Computed values

Mg3SeTe2 [Cm]; GGA-PBEsol (remark: doubtful: it relaxed to a cell whose proportions differ from the given one's by over 8%); atomic volume 30.8 Å³/atom